Compound, Theory, Remark, Result
Al(C2H5)(CH3)* on Al-terminated Al3Ta(110), optB88-vdW//rev-vdW-DF2, the same calculation in rev-vdW-DF2 missed its lab check, formation energy referenced to solid Al and gas-phase CH4 and H2 1.26 eV
CHCCHCHC* on Si-terminated NbSi2(10-12), r2SCAN+rVV10//rev-vdW-DF2, the same calculation in rev-vdW-DF2 missed its lab check, "formation energy (reference species: CH4(g), H2(g)) 6.03 eV"